Calculated properties

LC-ωPBE-D3(BJ)/SMD//B3LYP-D4 predicts that the aqueous cleavage of the Si-N bond of Si(NH2)3-N(SiH3)2 (a cluster model of silicon nitride) by water (helped by H2SO4) (3 further explicit waters, etchant at 1 mol/L, its parts already together, associative path) (remark: this method missed its lab check) has a Gibbs free energy of the fourth transition state (Si-N bond cleavage) relative to the separated reactants at 25 °C of -45.5 kJ mol⁻¹.
LC-ωPBE-D3(BJ)/SMD//B3LYP-D4 gives rupture of the Si-N bond of Si(NH2)F2-N(SiH3)2 (cluster model of silicon nitride) in aqueous solution by the anion HO2⁻ with its O-O bond kept (3 additional explicit water molecules, 1 M etchant, associative mechanism) (remark: this method missed its lab check; in ωB97M-V/SMD it lies below a neighboring minimum, so is no barrier from that side) a ΔG(isolated reactants → TS4 with 2 H transfers) at 25 °C of -10.1 kJ mol⁻¹.